First-principles data

We ran r²SCAN on V_O+H near the SiO2/relaxed Si0.5Ge0.5(001) interface (0.0 Å into the amorphous SiO2 from interface 1) (remark: one site in one model; one charge is only metastable; the same calculation in HSE06 missed its lab check) and found that its trap energy ET − EV for the 0/-1 transition, with respect to the Si0.5Ge0.5 valence band is -0.06 eV.